DFT results

Q: What does HSE give for titanium-site palladium in A15 Ti3Ir (1 in 24)?
A: The energy of substitution is -0.92 eV.

Task: estimate the r2SCAN+rVV10 result for selenium-site indium (4-fold site) in Bi2Se3O10 [C2/c] (1 in 6).
Answer: energy of substitution 1.46 eV

Task: estimate the DFT-LDA result for lead-site indium in Ti6Pb2O [P-3m1] (1 in 6) (remark: doubtful: it includes the strain energy of another functional's geometry).
Answer: energy of substitution -0.14 eV

Q: What does r²SCAN give for barium-site cesium (next to 6 Ba, 3 Pt and 4 Si) in Ba2PtSi [Amm2] (1 in 16)?
A: The energy of substitution is 1.11 eV.

Task: estimate the r2SCAN+SOC result for Cl substituting for Te (site 4 of 4) in Hg3Zn5S4Te4 [Pm] (1 in 8).
Answer: energy of substitution 0.10 eV

Task: estimate the HSE result for cobalt-site magnesium in olivine-type cobalt(III) phosphate (1 in 8) (remark: not the ground state; doubtful: it includes the strain energy of another functional's geometry).
Answer: energy of substitution -1.07 eV

Q: What does HSE give for magnesium-site germanium (6-fold site) in Mg3Nb6O11 [P-3m1] (1 in 6)?
A: The energy of substitution is 5.21 eV.

Task: estimate the GGA-PBEsol result for calcium-site lithium in CaV2O5 [P21/m] (1 in 4) (remark: doubtful: it relaxed to a cell whose proportions differ from the given one's by over 8%).
Answer: energy of substitution 2.25 eV

Task: estimate the r²SCAN result for silicon-site aluminum in dihafnium silicide [I4/mcm] (1 in 8).
Answer: energy of substitution 1.35 eV

Q: What does PET-OMAD-S (machine-learned potential) give for tellurium-site selenium in ordered YTe0.5S0.5 [R3m] (1 in 13)?
A: The energy of substitution is -0.65 eV.

Q: What does OFR2 give for niobium-site titanium in δ′-niobium(III) nitride [P63/mmc] (1 in 18) (remark: doubtful: it includes the strain energy of another functional's geometry)?
A: The energy of substitution is -1.00 eV.

Task: estimate the GGA-PBEsol result for Hf substituting for Nb in VNb2TaC4 [P4/mmm] (1 in 8) (remark: doubtful).
Answer: energy of substitution -0.67 eV

Q: What does r²SCAN give for indium-site silver in CoPdAu2In [P3m1] (1 in 6) (remark: doubtful)?
A: The energy of substitution is 1.06 eV.

Task: estimate the r2SCAN+D4 result for cadmium-site zinc in Rb2MgCdF6 [Fm-3m] (1 in 4).
Answer: energy of substitution -0.28 eV

Q: What does GGA-PBEsol give for palladium-site vanadium (11-fold site) in Pd2Ge [P31m] (1 in 18)?
A: The energy of substitution is 1.27 eV.

Q: What does GGA-PBEsol give for W substituting for Pb in PbSe2 [I4/mcm] (1 in 8) (remark: doubtful)?
A: The energy of substitution is 2.23 eV.

Task: estimate the MACE-MPA-0 (machine-learned potential) result for sulfur-site antimony (site 1 of 6) in NbWMoS6 [P3m1] (1 in 24) (remark: doubtful: it includes the strain energy of another functional's geometry).
Answer: energy of substitution 1.43 eV

Q: What does r2SCAN+rVV10 give for cobalt-site iron in Sc3CoIn [P63/mmc] (1 in 6)?
A: The energy of substitution is 0.92 eV.

Task: estimate the SevenNet-0 (machine-learned potential) result for copper-site palladium in CoNi2Cu [P4/mmm] (1 in 8).
Answer: energy of substitution -0.30 eV

Task: estimate the r²SCAN result for antimony-site bismuth (site 8 of 8) in ordered In0.125Ga0.875Sb [Cm] (1 in 24).
Answer: energy of substitution 0.45 eV

Q: What does TM give for tin-site lead in TiPt6Sn [P4/mmm] (1 in 4) (remark: doubtful: it includes the strain energy of another functional's geometry)?
A: The energy of substitution is 1.39 eV.

Q: What does GGA-PBEsol give for zirconium-site sodium in Zr6PtPd [Pm-3] (1 in 24)?
A: The energy of substitution is 2.38 eV.

Task: estimate the OFR2 result for indium-site magnesium (6-fold site) in Sr2In [P31m] (1 in 9) (remark: doubtful: it includes the strain energy of another functional's geometry).
Answer: energy of substitution 1.34 eV

Task: estimate the r2SCAN+rVV10 result for Ag substituting for Ir in Mg4IrZn [I4/m] (1 in 10) (remark: doubtful).
Answer: energy of substitution 1.09 eV